Simulation summary

1. IrPt8 (space group I4/mmm), (110) facet, 5.9 Å film: HISS (remark: doubtful: it includes the strain energy of another functional's geometry) γ_surf 1.96 J/m2
2. Fe2Pd8Al (space group C2/m), (100) surface, 13.2 Å film: HSE06 (remark: doubtful: it includes the strain energy of another functional's geometry) γ_surf 1.58 J/m2
3. TiPdGe (space group P63mc), (10-10) surface, 10.9 Å film: r2SCAN γ_surf 1.92 J/m2
4. La2AlSi (space group P2_1/m), (100) facet, 11.7 Å film: AM05 (remark: doubtful: it includes the strain energy of another functional's geometry) γ_surf 1.19 J/m2
5. TiCoPtGa (space group I-4m2), (100) surface, 5.8 Å film: PBEsol γ_surf 2.38 J/m2
6. Nb (space group Fd-3m), (111) facet, 11.0 Å film: HSE06 (remark: doubtful: it includes the strain energy of another functional's geometry) γ_surf 2.58 J/m2 [experimental value: Nb (Im-3m): mean surface energy 2.1 J/m² (high temperature, near melting point)]
7. TiCrC (space group R3m), (11-20) surface, 7.4 Å film: HSE06 (remark: doubtful: it includes the strain energy of another functional's geometry) γ_surf 2.87 J/m2
8. Fe4CoPdNi2 (space group I4mm), (100) facet, 5.4 Å film: PBEsol γ_surf 2.60 J/m2
9. MgScPt (space group Pnma), (001) facet, 4.1 Å film: HSE06 (remark: doubtful: it includes the strain energy of another functional's geometry) γ_surf 1.07 J/m2
10. TaCo2Ni (space group I-4m2), (100) surface, 7.2 Å film: vdW-DF-cx (remark: doubtful: it includes the strain energy of another functional's geometry) γ_surf 3.43 J/m2
11. Sr2AsI (space group R-3m), (11-20) facet, 13.7 Å film: r2SCAN γ_surf 0.68 J/m2
12. Nb3WMo6 (space group P2_1/m), (010) facet, 6.7 Å film: HSE06 (remark: doubtful: it includes the strain energy of another functional's geometry) γ_surf 3.25 J/m2
13. Mn2Ni4Zn3 (space group C2/m), (001) facet, 22.1 Å film: MACE-MPA-0 (machine-learned potential) γ_surf 1.43 J/m2
14. LaScNiS3 (space group P2_1/m), (010) facet, 9.3 Å film: PBEsol γ_surf 1.09 J/m2
15. V4W3Mn (space group P4/mmm), (110) facet, 10.6 Å film: LDA (remark: doubtful: it includes the strain energy of another functional's geometry) γ_surf 3.50 J/m2
16. LaSO (space group Cmce), (110) facet, 10.7 Å film: MACE-MPA-0 (machine-learned potential) γ_surf 0.88 J/m2